Simulation summary

hydroxyl-covered monoclinic HfO2(-111) with OH densities of 2.3 nm⁻² (terminal) and 2.3 nm⁻² (bridging), surface Hf atom (bonded to 6 O, and to N of the adsorbate; 1.6 Å below the adsorbate-free surface's top heavy atom) beside intact adsorbed imidazole, surface concentration Γ = 0.76 nm⁻² by PBEsol ΔSCF on r²SCAN+rVV10 geometries (remark: its lab check passed, but had no case like this; less sure for a transition metal in a compound) => binding energy offset of the hafnium 4f7/2 photoemission peak from the substrate's own peak 0.17 eV
hydroxylated α-quartz SiO2(0001) (9.7 geminal OH/nm²), Hf atom (bonded to 4 I, and to O of the surface) of intact adsorbed HfI4, surface concentration Γ = 0.70 nm⁻² by PBEsol ΔSCF on r²SCAN+rVV10 geometries (remark: not checked against measurements; less sure for a transition metal in a compound) => EB(Hf 4f7/2) − EB(Hf 4f7/2 of Hf bonded to 4 I in gas-phase HfI4) -0.72 eV